DFT results

CuAgIrBr6 (R3), +1.2% biaxial strain in the (0001) plane
functional: rVV10
remark: doubtful: the smearing may have much effect on the result
spin polarisation near the Fermi level: -38.25 %
largest spin moment on one atom: 0.291 μB

AgScSe₂ (No. 19)
functional: hybrid DFT (HSE06)
computed band gap: 1.7 eV

Al₃CTi₅ (No. 193)
functional: BEEF-vdW
density of states within about 0.4 eV of the Fermi level: 0.916 states/eV per atom

La₄PSe₃ (No. 139), +0.75% biaxial strain parallel to (001)
functional: DFT-PBEsol
density of states within about 0.2 eV of the Fermi level: 0.505 states/eV per atom
energy relative to the unstrained cell: 1.979 meV/atom
mean in-plane stress, positive in tension: 1.504 GPa

C₆H₈N₈O₈ (No. 12), under 3 GPa pressure
functional: DD-PBE0
computed band gap: 2.3 eV

B₄GaP₂Sb₃ (No. 160)
functional: PET-OMat-S (machine-learned potential)
lowest optical phonon at the zone centre (negative if imaginary): 25.37 cm⁻¹

AgAsLi₂S₃Se (No. 8), +2.4% biaxial strain parallel to (100)
functional: hybrid DFT (HSE06)
computed smallest direct gap: 2.753 eV
energy relative to the unstrained cell: 4.819 meV/atom
mean in-plane stress, positive in tension: 1.507 GPa

Mo₂S₄V (No. 12), +1.2% uniaxial strain parallel to [001]
functional: DFT-PBEsol
computed band gap: 0.0 eV

Co₃Ta (No. 139)
functional: DFT-PBEsol
density of states within about 0.2 eV of the Fermi level: 1.250 states/eV per atom
energy relative to the R-3m structure: 56.45 meV/atom

GaKTe₂ (No. 122)
functional: DFT-PBEsol
remark: doubtful: the cell is unstable against strain in DFT
elastic constant C11: 46.57 GPa
elastic constant C12: 18.40 GPa
elastic constant C13: 14.11 GPa
elastic constant C33: 15.97 GPa
elastic constant C44: 8.72 GPa

Al₈AsSb₇ (No. 42)
functional: BLYP
hole mass (harmonic mean over directions): 0.187 m_e

S₃SeSn₂ (No. 12), +1% biaxial strain parallel to (001)
functional: r2SCAN+D3(BJ)
volume: 24 Å³ per atom